DFT results

| Formula | Symmetry | Case | Theory | Result |
|---|---|---|---|---|
| N3OTi8 | #12 | - | DFT-LDA | density of electronic states g(E) within roughly 0.4 eV on either side of the Fermi level 0.776 states/eV per atom |
| HfNi2Si2 | I4/mmm | K substituting for Hf, 1 in 5 | HSE06 hybrid DFT | density of electronic states g(E) within roughly 0.4 eV on either side of the Fermi level 0.368 states/eV per atom |
| Pd6TaV | #123 | hafnium replacing tantalum, on 1 of 4 sublattice sites | WC | density of electronic states g(E) within roughly 0.4 eV on either side of the Fermi level 0.699 states/eV per atom; cell spin magnetic moment 8.022 Bohr magnetons; maximum atom-resolved spin moment 1.957 Bohr magnetons |
| Rh7Ta | #225 | ruthenium replacing rhodium (next to 12 Rh), on 1 of 28 sublattice sites | r2SCAN meta-GGA | density of electronic states g(E) within roughly 0.4 eV on either side of the Fermi level 0.950 states/eV per atom |
| CoCu2Pt3 | #25 | neutral vacant cobalt site, 36-site supercell | DFT (PBEsol) | density of electronic states g(E) within roughly 0.4 eV on either side of the Fermi level 1.010 states/eV per atom; spin polarisation of the electronic states near the Fermi level -29.62 %; cell spin magnetic moment 11.52 Bohr magnetons; maximum atom-resolved spin moment 1.849 Bohr magnetons |
| MoNi5 | #216 | - | DFT-LDA | density of electronic states g(E) within roughly 0.4 eV on either side of the Fermi level 1.000 states/eV per atom |
| HfIn3Pd12 | #123 | platinum replacing palladium (site 2 of 5), on 1 of 24 sublattice sites | r2SCAN meta-GGA | density of electronic states g(E) within roughly 0.4 eV on either side of the Fermi level 0.590 states/eV per atom |
| Ag2AuIn | #139 | lead replacing silver, on 1 of 18 sublattice sites | r2SCAN meta-GGA | density of electronic states g(E) within roughly 0.4 eV on either side of the Fermi level 0.276 states/eV per atom |
| hexagonal SnTi3 | - | lead replacing tin, 25% Pb doping | HISS | density of electronic states g(E) within roughly 0.4 eV on either side of the Fermi level 0.735 states/eV per atom |
| Ga3Hf3Ta2 | #162 | neutral vacant hafnium site, 48-site supercell | r2SCAN meta-GGA | density of electronic states g(E) within roughly 0.4 eV on either side of the Fermi level 0.596 states/eV per atom |
| Al2N6Ti5V3 | #156 | - | DFT-LDA | density of electronic states g(E) within roughly 0.4 eV on either side of the Fermi level 0.500 states/eV per atom |
| BaCu2O4Pd | #40 | - | DFT (PBEsol) | density of electronic states g(E) within roughly 0.4 eV on either side of the Fermi level 0.553 states/eV per atom |
| Ti3Nb3Ir2 | Pmm2 | neutral Ir vacancy (site 1 of 2), 32-atom cell | HSE06 hybrid DFT | density of electronic states g(E) within roughly 0.4 eV on either side of the Fermi level 0.643 states/eV per atom |
| HfIr4TiZn2 | #123 | neutral vacant hafnium site, 32-site supercell | DFT (PBEsol) | density of electronic states g(E) within roughly 0.4 eV on either side of the Fermi level 0.335 states/eV per atom |
| Au6Ba2GaZn | #166 | - | r2SCAN meta-GGA | density of electronic states g(E) within roughly 0.4 eV on either side of the Fermi level 0.394 states/eV per atom |
| Al3MoSc2 | #166 | hafnium replacing scandium, on 1 of 16 sublattice sites | DFT (PBEsol) | density of electronic states g(E) within roughly 0.4 eV on either side of the Fermi level 0.737 states/eV per atom |